Calculated properties

Crystal	Symmetry	Functional	Result
NaZrO(BO3)	No. 62	r2SCAN	magnetic moment 0.0 μB/atom
SrNiN	No. 131	anisotropic Eliashberg theory in PBEsol	superconducting critical temperature Tc (anisotropic Migdal–Eliashberg) 0.0 K